{"compound": "tetragonal ordered Ge0.25Si0.75", "space_group": "P-4m2", "system": "potassium incorporated on the germanium sublattice, an ordered alloy", "method": "r2SCAN", "nearest-neighbour distance d_NN of K (neighbour: Si), charge 0 [Å]": 2.92, "off-center distance of the K dopant, charge state 0 [Å]": 1.10}